First-principles data

Pd2Ge (I4/mmm), Vac_Pd⁰ center, 24-atom supercell, Pd-rich conditions by DFT (LDA) (remark: doubtful: it includes the strain energy of another functional's geometry) -> energy of formation 1.7 eV